DFT results

Formula & Space group & Method & Result \\
\hline
Sc4AgS2 & Cmcm & r²SCAN & density 4.19 g/cm³; energy above competing phases 7 meV/atom; cohesive energy 4.86 eV/atom; states at Fermi level 0.48 per eV per atom \\
U2Ir3Al & #166 & r²SCAN & energy of formation -0.83 eV per atom \\